Simulation summary

With GAM, we obtain for A15 SnV3 in Pm-3n, cubic a frequency of the lowest Γ-point optical mode (negative values denote imaginary frequencies) of 115.2 cm⁻¹.

Calculations on ScLi2CsBr6 in R-3, rhombohedral with r2SCAN+D3(BJ) yield a formation energy per atom of -2.08 eV/atom.

With CAM-B3LYP, we obtain for MgSiPAs in I212121 a calculated lowest direct bandgap of 4.603 eV.

With DFT-PBEsol, we obtain for Zn2Sr3BaAs2Sb2 in Pm, monoclinic a formation energy per atom of -0.86 eV/atom.

Calculations on Cd3Mg2S3Te2 in R3m, rhombohedral (-0.8% uniaxial strain along [11-20]) with DFT-r2SCAN yield a volume of 28.1 A^3/atom.

With HISS, we obtain for K3BO3 in P6_3/m, hexagonal a calculated lowest direct bandgap of 3.311 eV.

Calculations on copper(III) fluoride in P6_322, hexagonal (-2% biaxial strain in the (10-10) plane) with BLYP+D3(BJ) yield an energy relative to the unstrained structure of 3.459 meV/atom and an average of the two in-plane principal stresses (tension taken as positive) of -2.528 GPa.

With r2SCAN+D4, we obtain for Al3NPAs in P3m1, trigonal (+2% uniaxial strain along [1-100]) a volume of 17.6 A^3/atom.

With HISS, we obtain for PtCs2Cl2Br2 in Pmm2, orthorhombic (remark: doubtful) a harmonic mean of the directional hole effective masses of 3.805 m_e.

With DFT-r2SCAN, we obtain for Nb4AsP3 in Pmm2, orthorhombic a volume of 16.4 A^3/atom.

With DFT-r2SCAN, we obtain for WAu3 in P4/nmm a ρ of 18.70 g/cc, an average nearest-neighbour interatomic distance of 2.784 Å, a lattice constant a of 3.369 Å, a unit-cell edge length c of 12.12 Å and a mean bond length between the W site and its 9 nearest neighbours of 2.785 Å.

Calculations on Mo3Nb2Ta in P4/mmm, tetragonal with DFT-HSE06 yield a frequency of the lowest Γ-point optical mode (negative values denote imaginary frequencies) of 66.24 cm⁻¹.